Computed values

a-SiO2/1L-MoS2 heterostructure, Mo atom (bonded to 1 F at 2.19 Å and 5 S at 2.37 to 2.38 Å; bonded to the added F; 3.0 Å into the monolayer MoS2 from the other interface) at an S vacancy with added 2 F (charge +2; 1.2 Å into the monolayer MoS2 from the interface) in a stack by r2SCAN ΔSCF on HSE06+D3(BJ) geometries (remark: atoms' shifts narrowly missed their lab check; one small model of the interface) -> ΔE_B(Mo 3d) relative to the same atom in the defect-free system 1.17 eV